Computed values

free-standing 1T-ZrSe2 monolayer with one Zr atom replaced by vanadium by dielectric-dependent range-separated hybrid r2SCAN (remark: depends on the cell's size; a charge is only barely stable; such values missed their lab check) -> (2+/0) defect level above the top of the valence band 0.03 eV, (2+/0) defect level below the bottom of the conduction band 1.79 eV, ε(+2/0) − E_vac -6.46 eV
the gas-phase protolysis Nb(N(CH3)2)5 + CH3OH → Nb(N(CH3)2)4(CH3O) + HN(CH3)2 by transition-state theory with Eckart tunneling on PBE0-D3(BJ)//ωB97X-D3(BJ) (remark: the same calculation in ωB97M-V missed its lab check on rates; overstated, as the saddle lies below the reactants) -> base-10 logarithm of the limiting high-pressure rate constant k_∞ in cm³ molecule⁻¹ s⁻¹ at 100 °C -15.4, base-10 logarithm of the limiting high-pressure rate constant k_∞ in cm³ molecule⁻¹ s⁻¹ at 200 °C -15.4, base-10 logarithm of the limiting high-pressure rate constant k_∞ in cm³ molecule⁻¹ s⁻¹ at 300 °C -15.4, base-10 logarithm of the limiting high-pressure rate constant k_∞ in cm³ molecule⁻¹ s⁻¹ at 400 °C -15.3
β-Si3N4(0001) termination carrying 6.0 OH + 6.0 NH per nm², N atom (in C11H24N3Zr; bonded to H, 2 C and Zr) of reacted ZrCp(NMe2)3 (turned into C11H24N3Zr (with H from the slab, on O)), at a coverage of 0.67/nm² by r2SCAN+rVV10 (remark: the surface is metastable, as it has a lower form; other products may be lower) -> d(N–H) 1.02 Å, d(N–C) 1.47 Å, d(N–Zr) 2.52 Å, z − z(top heavy atom of the adsorbate-free surface) 2.1 Å
SiH3Cl adsorbed on bare monoclinic HfO2(-111), coverage 0.76 per nm², intact by RPBE-D3//r2SCAN+rVV10 (remark: not checked against measurements; partly dissociated, with a bond stretched by over 18%; at best metastable, as a reacted form is lower in r2SCAN+rVV10) -> E_slab+ads − E_slab − E_ads,free -1.04 eV
the gas-phase ion-pair formation e⁻ + CoCp(CO)(CNMe) → CoCp(CNMe)⁻ + CO⁺ + e⁻, CNMe: methyl isocyanide by PBE0-D3(BJ)//ωB97X-D3(BJ) (remark: not checked against measurements; the double hybrid and the other functionals disagree) -> 0 K thermochemical limit for the reaction 14.84 eV
Ti-doped monoclinic ZrO2 (P21/c) with 12.5% of cation sites substituted, polar-phase (111) in-plane lattice, ε_∥ = +2%, this phase in its lowest-energy epitaxial orientation, single quasirandom Zr28Ti4O64 supercell by PBEsol (remark: not checked against measurements; the polar phase is strongly distorted) -> total energy relative to the ferroelectric orthorhombic (Pca2_1) film -17.8 meV per formula unit
OsAl (space group Pm-3m), free-standing 1.91 nm thick (110) film, 9 atomic layers, 300 K, current along [001] by RPBE on rescaled r2SCAN geometries (remark: not checked against measurements) -> ballistic conductance normalised to width 27.5 G₀/nm, ballistic Landauer conductance per cross-sectional area G/A 1.11 ×10¹⁵ S/m², bulk-normalized ballistic conductance per area 0.897, σ/σ_bulk in the constant relaxation time approximation with τ = τ_bulk 0.700
rock salt magnesium monoxide, Ti–vacancy complex (Ti_Mg–Va_O), charge -1, spin 3/2, about C4v symmetry, nucleus: O with 5 Mg at 2.01 to 2.12 Å and 1 Ti at 2.24 Å, 2.24 Å from the atom with the most spin, mean of 4 alike by r2SCAN on HSE06 geometries (remark: in a test radical the isotropic part was over 25% off the all-electron value) -> isotropic ¹⁷O HFCC -5.02 MHz, anisotropic ¹⁷O hyperfine coupling constant b (A∥ = a + 2b) 1.25 MHz
Si(100)-(2×1) slab, one OH plus one H per dimer, every OH on the same row side, etch step (*Si)2(*SiH)Si(OH) + HF(g) + HF(g) → (*Si)2(*SiH)SiF + HF(g) + H2O(g) (HF replacing OH, with a second HF as the proton's relay), lateral cell area of 1.18 nm² by HSE06-D3(BJ)//r2SCAN+rVV10 (remark: not checked against measurements; the surface is metastable, as it has a lower form) -> initial-state coadsorption energy E_coads for both molecules (negative values indicate binding) -1.37 eV
a bilayer of GaSe-type In2SeTe (Se-In-In-Te from the bottom) in AbbA CbbC stacking, sites lettered from the bottom, anions in capitals by HSE06 on r2SCAN+rVV10 geometries (remark: not checked against measurements) -> calculated electronic band gap 1.5 eV
ML SnSe2/ML Al2Se3 vdW heterostructure (Al2Se3 in the polar α-In2Se3 phase), 1×1 on 1×1 supercell, polar layer strained to match, polarization pointing away from SnSe2, which sits on the sixfold-coordinated side by rev-vdW-DF2 (remark: not checked against measurements) -> voltage of the top-side vacuum with respect to the bottom-side vacuum -1.768 V
bare monoclinic ZrO2(-111), N atom (bonded to H, C and Si, and to Zr of the surface; donating an H bond to O) of intact adsorbed SiH2(NHtBu)2, coverage 0.75 per nm² by PBEsol ΔSCF on r2SCAN+rVV10 geometries (remark: its lab check passed, but had no case like this) -> N 1s core ionization energy (relative to the vacuum level of the surface with no adsorbate, calibrated using one experimental peak) 403.25 eV
theta-aluminum(III) oxide, Mg on the Al site (Mg_Al), Al site with O coordination number 6 and average bond distance 1.93 Å, supercell moment 2 μB for charge +1, 1 μB for charge 0 by DD-r2SCAN -> (+/0) defect level above the top of the valence band 1.38 eV, (+/0) defect level below the bottom of the conduction band 7.27 eV
N2H4* → NH2NH* + H* on Ru(0001) already carrying 11.8 × 10¹⁴ F adatoms/cm², simulation cell of 1.02 nm² in the surface plane by harmonic transition-state theory on r2SCAN+rVV10//rev-vdW-DF2 (remark: the same calculation in rev-vdW-DF2 missed its lab check on clean surfaces' barriers; the barrier may be too high, as the path starts above the reactants' lowest state) -> log10 k_f(200 °C) in s⁻¹ -11.3, log10 k_f(300 °C) in s⁻¹ -7.0, log10 k_f(400 °C) in s⁻¹ -3.9, log10 of the reverse rate constant in s⁻¹ at 300 °C, per site at unit coverages 1.0
bixbyite yttrium sesquioxide, Al–Al complex (Al_Y–Al_Y), charge +1, spin 1/2, on the Y site with 6 O at a mean 2.28 Å and the Y site with 6 O at a mean 2.28 Å, about C1 symmetry, nucleus: O with 1 Al at 1.85 Å and 3 Y at 2.34 to 2.38 Å, 2.48 Å from the atom with the most spin by PBEsol on HSE06 geometries (remark: a lower, rearranged state exists) -> isotropic ¹⁷O HFCC -19.3 MHz, anisotropic ¹⁷O hyperfine coupling constant b (A∥ = a + 2b) -22.5 MHz, ¹⁷O nuclear quadrupole coupling e²Qq/h -1.67 MHz, Voronoi atomic spin population ρ 0.143 electrons
GeO2/Ge(001), model's 3 Ge atoms bonded to three O and one Ge in the Ge in a stack by PBEsol on HSE06 geometries (remark: atoms' shifts narrowly missed their lab check; one small model of the interface) -> average initial-state Ge 2p core-level shift relative to the mean binding energy inside the germanium 0.10 eV, minimum Ge 2p binding-energy shift in the initial-state approximation, referenced to the mean line inside the germanium -0.03 eV, highest Ge 2p binding energy shift in the initial-state approximation, referenced to the average inside the germanium 0.23 eV
amorphous multicomponent oxide with In, Ga and Zn cations in a mole ratio of 3:2:1, O atom (bonded to 4 In; 3.41 Å from the defect) at an O vacancy (charge +2; the missing O was bonded to 4 In; nearest metals In at 2.2 Å, In at 2.4 Å, In at 2.5 Å, In at 2.5 Å and In at 3.0 Å) by LAK on r2SCAN geometries (remark: such values missed their lab check; a learned potential made the glass; the sign means little, as η is near 1) -> oxygen-17 quadrupolar coupling C_Q -1.80 MHz
boron in-diffusion at Cu(100), θ_B = 1.7 atoms/nm², lowest surface minimum → lowest subsurface minimum ≤ 2.15 Å deep by r2SCAN+rVV10 + harmonic transition-state theory on rescaled rev-vdW-DF2 geometries and vibrations (remark: not checked against measurements) -> decimal logarithm of the rate constant k in reciprocal seconds at 200 °C 6.2, decimal logarithm of the rate constant k in reciprocal seconds at 300 °C 7.4, decimal logarithm of the rate constant k in reciprocal seconds at 400 °C 8.2
bulk solid phase of CuCl2 (space group C2/m), etch reaction CuCl2(s) + 2 H2O(g) → Cu(OH)2(g) + 2 HCl(g) by RPBE//r2SCAN+rVV10 (remark: only r2SCAN+rVV10 has a lab check's verdict; a structure isn't fully relaxed) -> energy change of the overall reaction per etched atom 2.02 eV
cubic diamond (carbon), O-vacancy complex (O_C–Va_C), overall spin moment 3 μB when the defect charge is -1, 2 μB when it is -2 by r2SCAN (remark: the spin is unsure) -> mass-weighted atomic displacement between the relaxed -1 and -2 charge states 0.64 amu^½ Å, largest single-atom relaxation between charge states -1 and -2 0.14 Å
In-Ga-O in the amorphous phase (In:Ga at. ratio 1:2), O atom (neighbours Ga at 1.93 Å (which has 4 O), In at 2.17 Å (5 O), In at 2.25 Å (5 O), In at 2.37 Å (6 O)), quenched, defect-free, sample ID 4, 1 eV broadening applied, energy calibrant: measured ZnO peak by r2SCAN with half a core hole (remark: such values missed their lab check; a learned potential made the glass) -> O K-edge absorption onset at a cross section of 0.25 Mb 532.08 eV, absorption-weighted mean photon energy ⟨E⟩ at the O K edge from 528 to 548 eV 538.31 eV, energy position of peak 1 of 2 in the O K-edge X-ray absorption near-edge structure 533.7 eV, position of the 2nd of 2 oxygen K-edge absorption peaks 538.3 eV
Mo-site Mg in the (112)[1-10] symmetric tilt GB of MoSi2 (C11b), GB solute coverage = 1.22 atoms nm⁻² by PBEsol (remark: not checked against measurements) -> E_seg (best site, relative to the matching site in bulk MoSi2, negative if bound) -1.14 eV
the gas-phase protolysis SiHI2NH2 + NH3 → SiI2(NH2)2 + H2 by CCSD(T)//ωB97X-D3(BJ) (remark: the same calculation in ωB97M-V missed its lab check on activation energies; its basis overbinds saddles with such heavy atoms, so the barrier is probably too low) -> enthalpic barrier at 298 K from infinitely separated reactants along the singlet reaction path 130.5 kJ/mol
freestanding 2H-phase MoS2 monolayer with one S atom replaced by P under 2% in-plane biaxial tension by rev-vdW-DF2 -> q at E_F = E_VBM + E_g/2 -1 e